Computed values

With r2SCAN+U, we obtain for GaFe3O6 [No. 14] a net spin moment of 0.00 μ_B/atom.

With a test of r2SCAN+U's magnetic order (no splitting calculated), we obtain for V3InO8 [No. 15] (remark: not an altermagnet) a mean AM spin splitting at the HSE06 level of 0.000 eV.